{"compound": "thermal ALD of Ru on Ru(10-15) using Ru(Me-amd)2(CO)2 and H2O", "system": "doses: 10 Pa for 2 s then 100 Pa for 10 s, with 5 s purges, Me-amd: N,N'-dimethylacetamidinate", "method": "a mean-field microkinetic model on r2SCAN+rVV10//rev-vdW-DF2 (worse than guessing on published processes)", "remark": "this model missed its lab check; every site acts as a step edge in the model; the precursor already loosens a ligand as it lands; the model has no sink for the precursor's carbon, so any that stays limits growth; self-limited growth", "net Ru GPC at 200 °C [atoms/nm²]": 0.57, "net Ru GPC at 300 °C [atoms/nm²]": 9.4, "net Ru GPC at 400 °C [atoms/nm²]": 8.5}